Calculated properties

formula	space group	system	theory	result
N4Nb2TaV	P-6m2, No. 187	-	MACE-MPA-0 (machine-learned potential)	elastic constant C44 88.72 GPa; Poisson's ratio (Hill average) 0.320; longitudinal speed of sound in a polycrystal 7.457 km/s; transverse speed of sound in a polycrystal 3.836 km/s; elastic Debye temperature 585.5 K
CaFe2PSi (100) surface	I4mm, No. 107	3.9 Å slab	WC	density of states within about 0.2 eV of the Fermi level 1.051 states/eV per atom; spin polarisation near the Fermi level -30.69 %; largest spin moment on one atom 1.798 μB